Simulation summary

Calculations on Al segregated at the Σ5 (310)[001] symmetric tilt grain boundary in fcc Rh (one segregated atom for every 0.91 nm² of boundary) with r²SCAN (remark: this method missed its lab check) yield a solute segregation energy to the lowest-energy site from a substitutional site in bulk Rh (negative if bound) of -0.15 eV.